## VFe2B4 (space group Immm)
r2SCAN results
zz component of the V electric-field-gradient tensor in its principal axis system: 1.42 ×10²¹ V/m²
η of the EFG at V: 0.69
absolute value of the nuclear quadrupole coupling constant of vanadium: 1.78 MHz
maximum vanadium nuclear quadrupole resonance (NQR) frequency: 0.362 MHz
zz component of the Fe electric-field-gradient tensor in its principal axis system: -3.29 ×10²¹ V/m²
η of the EFG at Fe: 0.15

## Ag8Au3 (space group C2/m)
r2SCAN results
elastic constant C11: 155 GPa
elastic constant C12: 104 GPa
elastic constant C13: 87.9 GPa
elastic constant C22: 140 GPa
elastic constant C23: 103 GPa
elastic constant C33: 157 GPa

## Co2H6HfZr (space group Amm2)
r2SCAN results
shortest Co–H bond length: 1.62 Å
shortest Hf–H bond length: 2.12 Å
shortest Zr–H bond length: 2.13 Å

## Br2Pb3Po2 (space group C2/m)
r²SCAN+rVV10 results
formation enthalpy: -0.60 eV/atom

## I8Na3Tl3V (space group R-3m)
r²SCAN+U+rVV10 results
shortest V–I bond length: 2.93 Å
shortest Na–I bond length: 3.17 Å
shortest Tl–I bond length: 3.45 Å

## sarcopside ferrous orthophosphate
r²SCAN+U results
Bader partial charge averaged over Fe sites: 1.53 e
Bader partial charge averaged over P sites: 3.86 e
Bader partial charge averaged over O sites: -1.54 e

## Ca2NiTa2O8 (space group C2/c)
HSE06 results
calculated E_gap: 4.79 eV

## HfW2Fe9 (space group R-3m)
r2SCAN results
per-atom electron population of the occupied Hf(5d) states: 3.1
barycentre of the filled part of the Hf 5d band referenced to the Fermi energy: -2.64 eV
per-atom electron population of the occupied W(5d) states: 5.1
barycentre of the filled part of the W 5d band referenced to the Fermi energy: -2.60 eV
per-atom electron population of the occupied Fe(3d) states: 6.8
barycentre of the filled part of the Fe 3d band referenced to the Fermi energy: -2.66 eV

## NPtSr4 (space group C2/c)
r2SCAN results
remark: metallic, and in good metals electrons carry most of the heat
Pugh ratio (K/G): 2.01
longitudinal sound velocity vL: 3.34 km/s
transverse elastic wave velocity vt: 1.83 km/s
Debye-averaged speed of sound: 2.04 km/s
θD: 195 K
minimum lattice thermal conductivity: 0.40 W/mK

## As2GeTe4 (space group Pnma)
r²SCAN+rVV10 results
G-modulus: 10.4 GPa
elastic modulus (E): 27.6 GPa
transverse contraction ratio: 0.33
mass density: 5.95 g/cm3
bulk modulus: 24.6 GPa
A^U: 27
expt.: As2GeTe4 (trigonal, R-3m): density = 6.26 g/cm³ (X-ray density)

## BMgPd2Rh (space group P4/mmm)
r2SCAN results
ωp: 1.38 eV
Fermi velocity vF (rms): 5.10 ×10⁵ m/s
ρ0 × λ: 146 ×10⁻¹⁶ Ω m²
lowest plasma frequency ωp: 1.35 eV
ħω_p (max): 1.42 eV
figure of merit ρλ along the optimal transport axis: 121 ×10⁻¹⁶ Ω m²

## Ga8RuZr2 (space group P4/mmm)
r2SCAN results
zz component of the Zr electric-field-gradient tensor in its principal axis system: -2.30 ×10²¹ V/m²
η of the EFG at Zr: 0.00
absolute value of the nuclear quadrupole coupling constant of zirconium: 9.79 MHz
maximum zirconium nuclear quadrupole resonance (NQR) frequency: 2.94 MHz
zz component of the Ru electric-field-gradient tensor in its principal axis system: 1.85 ×10²¹ V/m²
η of the EFG at Ru: 0.00